Simulation summary

At the r2SCAN level, the (110) surface of tetragonal molybdenum ruthenium silicide (MoRu2Si) (P4/mmm, tetragonal) (6.0-Å-thick slab) shows a WF of 4.7 eV. According to LDA, the (110) surface of tetragonal Hf-Pt-Ga-Bi compound Hf2Pt2GaBi (I-42d, tetragonal) (6.7-Å-thick slab) has a WF of 4.5 eV. According to r2SCAN, the (100) surface of orthorhombic Sb4SeTe5 (Imm2, orthorhombic) (8.7-Å-thick slab) has a WF of 4.2 eV. At the HSEsol level, a (11-20) film of SrCu (about 8 Å thick) (remark: doubtful: this k-mesh is coarse for a metal) shows a WF of 2.8 eV. At the r2SCAN+rVV10 level, the (110) surface of tetragonal Sc-Zr-Ni compound Sc4ZrNi5 (P4/mmm, tetragonal) (8.8-Å-thick slab) shows a WF of 3.6 eV. At the r2SCAN+D3(BJ) level, the (010) surface of CuSn2As3 (Cc) (18.7 Å film) shows a WF of 4.6 eV. At the HSE06 level, the (100) surface of tetragonal W-Co-Ni compound WCo2Ni (I-4m2, tetragonal) (7.1-Å-thick slab) (remark: doubtful) shows a WF of 4.6 eV. At the HSE12s level, the (11-20) surface of LaNiCuGa (R3m) (10.5 Å film) shows a WF of 3.4 eV. According to BEEF-vdW, the (100) surface of Pt4Pd4Bi (I4/mmm) (16.9 Å film) has a WF of 5.1 eV. According to LDA, a slab model of the (001) surface of Ta-Sn compound TaSn (~11 Å thick) has a WF of 4.5 eV. At the PBEsol level, the (100) surface of tetragonal Zr-Al compound Zr3Al2 (P4_2/mnm, tetragonal) (15.2-Å-thick slab) shows a WF of 3.7 eV. According to vdW-DF-cx, the (100) surface of tetragonal Ni2YSiP (I4mm, tetragonal) (3.9-Å-thick slab) (remark: doubtful) has a WF of 3.9 eV. At the r2SCAN+D3(BJ) level, an atomically thin sheet of monoclinic mercury iridium chloride (HgIrCl6) (C2, monoclinic) (2L) shows a WF of 7.1 eV. According to HSE06, a slab model of the (110) surface of Mg-Cu compound MgCu5 (around 10 Å thick, {311} surface in the parent cubic setting, substitutional Au on the outermost Cu sites) has a WF of 4.7 eV. At the PBEsol level, the (100) surface of orthorhombic rhodium silicide (Rh2Si) (Pnma, orthorhombic) (10.7-Å-thick slab) shows a WF of 4.6 eV. According to LDA+SOC, the (010) surface of orthorhombic Au-Al compound AuAl (Pnma, orthorhombic) (3.5-Å-thick slab) has a WF of 4.5 eV. At the r2SCAN level, the (110) surface of YZrZn2 (P4/mmm) (9.6 Å film) shows a WF of 3.5 eV. At the HSE03 level, the (101) surface of tetragonal Ag-Cu compound Ag9Cu (P4/mmm, tetragonal) (11.3-Å-thick slab) (remark: doubtful) shows a WF of 4.1 eV. At the r2SCAN level, the (100) surface of monoclinic Mn-Ga-Al compound Mn4GaAl5 (C2/m, monoclinic) (11.8-Å-thick slab) shows a WF of 4.6 eV. According to PBEsol, the (101) surface of Mg4AlSn (P4/mmm) (3.9 Å film) has a WF of 3.7 eV. According to r2SCAN+SOC, the (10-10) surface of trigonal strontium silver copper antimonide (SrAgCu2Sb2) (P-3m1, trigonal) (15.2-Å-thick slab) has a WF of 4.4 eV. According to r2SCAN+SOC, the (110) surface of tetragonal Ca-La-Y compound Ca2LaY (P4mm, tetragonal) (5.3-Å-thick slab) has a WF of 2.8 eV. At the PBEsol+SOC level, the (10-10) surface of trigonal Fe-Co-Pt-Ni compound Fe2Co2PtNi (P-3m1, trigonal) (3.5-Å-thick slab) shows a WF of 4.3 eV. At the PBEsol level, the (100) surface of tetragonal Ru-Ni-Cu-Al compound Ru2NiCuAl4 (I4mm, tetragonal) (6.0-Å-thick slab) shows a WF of 4.8 eV. At the HSE06 level, the (110) surface of tetragonal Rh-Pd compound RhPd5 (P4/mmm, tetragonal) (7.7-Å-thick slab) shows a WF of 5.1 eV. According to r2SCAN, the (100) surface of NiTi (Pnma) (10.2 Å film) has a WF of 3.2 eV. According to HSE12, the (11-20) surface of Mo2GaC (R3m) (9.0 Å film) has a WF of 3.9 eV. According to r2SCAN, the (100) surface of tetragonal Ag-Cu compound Ag3Cu (P4/nmm, tetragonal) (5.7-Å-thick slab) has a WF of 4.2 eV. According to HSE06, a slab model of the (100) surface of hafnium tungsten titanium oxide (HfWTi2O8) (~10 Å thick ({100} of the parent tetragonal lattice), outermost O replaced by Se) (remark: doubtful) has a WF of 5.5 eV. According to HSE06, a slab model of the (11-20) surface of calcium gold arsenide (CaAuAs) (slab thickness of about 11 Å, indexed in the ordered cell, As atoms nearest the surface replaced with Bi) (remark: doubtful) has a WF of 3.6 eV. At the PBEsol level, the (010) surface of monoclinic lanthanum silver silicide (La2AgSi2) (C2/m, monoclinic) (4.4-Å-thick slab) shows a WF of 2.6 eV. At the PBEsol level, the (110) surface of tetragonal Hf-Zr-Pd compound Hf3ZrPd2 (P4mm, tetragonal) (4.6-Å-thick slab) shows a WF of 4.1 eV.